Within PET-OMat-S (machine-learned potential), RuCoCuAl in #99 is found to have a Hill-averaged shear modulus GH of 64.78 GPa, a Hill Young's modulus EH of 172.8 GPa, an elastic modulus C11 of 192.4 GPa, an elastic modulus C12 of 161.9 GPa, an elastic modulus C13 of 157.7 GPa and an elastic modulus C33 of 230.5 GPa.
LaHg₂Zn in #225 was studied in DFT-LDA, where its Hill-averaged shear modulus GH equals 4.89 GPa, its Hill Young's modulus EH equals 14.35 GPa, its elastic modulus C11 equals 90.06 GPa, its elastic modulus C12 equals 67.91 GPa, its elastic modulus C44 equals 2.62 GPa and its Poisson's ratio from the Hill-averaged bulk and shear moduli equals 0.468.
Within PET-OMat-S (machine-learned potential), NbRuSi in Pnma is found to have a Hill-averaged shear modulus GH of 88.60 GPa, a Hill Young's modulus EH of 234.0 GPa, a Poisson's ratio from the Hill-averaged bulk and shear moduli of 0.321, a polycrystalline longitudinal elastic wave velocity vl of 6.402 km/s, a transverse acoustic velocity vT in polycrystalline form of 3.289 km/s and a Debye temperature ΘD from the average sound velocity of 444.6 K.
Within PET-MAD-S 1.6 (machine-learned potential), VZnGa₂ in #119 is found to have a Hill-averaged shear modulus GH of 85.06 GPa, a Hill Young's modulus EH of 206.4 GPa, an elastic modulus C11 of 229.0 GPa, an elastic modulus C12 of 113.5 GPa, an elastic modulus C13 of 46.93 GPa and an elastic modulus C33 of 217.4 GPa.